{"compound": "Hf/N-terminated HfN(100) with adsorbed Hf(CH2)(CH3)", "method": "rev-vdW-DF2", "d(Hf_ads–N_surf), shortest [Å]": 2.08, "shortest Hf_ads–Hf_surf distance [Å]": 3.08, "d(C_ads–Hf_surf), shortest [Å]": 2.31, "length of the longest Hf-C bond within the adsorbed species [Å]": 2.32, "length of the longest C-H bond within the adsorbed species [Å]": 1.13, "length of the longest Hf-H bond within the adsorbed species [Å]": 2.28}